Simulation summary

* hexagonal Mg-Ni-Al compound MgNi2Al (P6_3/mmc, #194): RPA@r2SCAN formation energy -0.30 eV/atom
* orthorhombic PbSn2HgSe4 (lead tin mercury selenide) (Imma, #74), Imma order with 46% unlike pairs: HSEsol theoretical band gap 0.00 eV
* monoclinic ordered AlP0.4As0.4Sb0.2 (C2, #5): DFT (r2SCAN) mean distance from the Al site to its 4 nearest neighbours 2.467 Å
* trigonal Mg3Hg3S4Se2 (P3m1, #156): r2SCAN0 theoretical band gap 2.06 eV
* Ba2AgAuIn (Imm2): vdW-DF2 (remark: doubtful: it relaxed to a cell whose proportions differ from the given one's by over 8%) formation energy -0.66 eV/atom
* Al2TaC2 (C2/c): PET-OMAD-S (machine-learned potential) volume 11.7 Å³/atom
* orthorhombic Ti-Nb compound TiNb11 (Cmmm, #65), -3% uniaxial strain along [100]: HISS volume 17.8 Å³/atom
* AgAu3Hg4S4 (P-1), +3% biaxial strain in the (100) plane: hybrid DFT (HSE06) volume 27.2 Å³/atom
* hexagonal VTe2 (vanadium telluride) (P-6m2, #187), spins ferromagnetic: rev-vdW-DF2 net magnetic moment 0.30 μB/atom
* tetragonal ordered NaIn0.5Al0.5Te2 (I-4, #82): DFT (r2SCAN) lowest optical phonon at the zone centre (negative if imaginary) 36.82 cm⁻¹
* tetragonal Ti-Co compound Ti3Co4 (I4/mmm, #139): EAM (force field) volume 13.7 Å³/atom
* PbMoF6 (R-3m): DFT (LDA) density of states within about 0.2 eV of the Fermi level 0.860 states/eV per atom, spin polarisation near the Fermi level 100 %, largest spin moment on one atom 1.582 μB
* orthorhombic BiF3 (bismuth fluoride) (Cmcm, #63): DD-RSH-CAM onset of strong absorption (10 per μm) 8.682 eV, reflectance at 589 nm 6.846 %, refractive index at 589 nm 1.709, extinction coefficient at 589 nm 0.000, refractive index at 193 nm 1.915, extinction coefficient at 193 nm 0.000; vs measured: BiF3 (cubic, Fm-3m): refractive index 1.74 (at 589 nm)
* orthorhombic Pt-Ni-Mg compound Pt3Ni3Mg2 (Pmmm, #47), on the lattice of Pt3Ni3Zn2: DFT-PBEsol bulk modulus 217 GPa
* HSbTe2 (C2/m): r2SCAN+D3(BJ) formation energy 0.03 eV/atom
* orthorhombic Fe-Pd-Pt compound Fe3Pd3Pt2 (Pmmm, #47): DFT-PBEsol net magnetic moment 1.34 μB/atom